| Crystal | Space group | measured | Functional | Result |
|---|---|---|---|---|
| cubic K₂TaNbO₆ | Fm3̄m | - | PBE | density 5.702 g/cm3; average nearest-neighbor distance 2.179 Å; a-axis lattice constant 8.052 Å; average nearest-neighbor distance at the 3-coordinate K site 2.847 Å |
| orthorhombic SiZrO₄ | Cmmm | SiZrO4 (phase not stated): density 4.7 g/cm³ | PBEsol | density 4.952 g/cm3; average nearest-neighbor distance 1.849 Å; a-axis lattice constant 6.361 Å; b 6.543 Å; cell parameter along the c axis 2.954 Å; average nearest-neighbor distance at the 6-coordinate Si site 1.840 Å |
| cubic Pb₂TiSnO₆ | Fm3̄m | - | PBEsol | density 8.793 g/cm3; average nearest-neighbor distance 2.135 Å; a-axis lattice constant 7.997 Å; average nearest-neighbor distance at the 12-coordinate Pb site 2.828 Å |
| tetragonal Ga₂PN | P4̄m2 | - | PBE | density 4.831 g/cm3; average nearest-neighbor distance 2.149 Å; a-axis lattice constant 3.585 Å; cell parameter along the c axis 9.864 Å; average nearest-neighbor distance at the 4-coordinate N site 2.055 Å |